Simulation summary

r²SCAN gives ZnPt2O6 in P-31m a wavelength of the dip in R(λ) of 630 nm and a reflectance at the dip of 16 %.
r²SCAN gives CuSn in Pnma a wavelength of the dip in R(λ) of 670 nm and a reflectance at the dip of 72 %.
r²SCAN predicts that Sc2InSe4 in Cmcm has a wavelength of the dip in R(λ) of 700 nm and a reflectance at the dip of 29 %.
r²SCAN gives La3Pd3Al in Cmcm a wavelength of the dip in R(λ) of 400 nm and a reflectance at the dip of 39 %.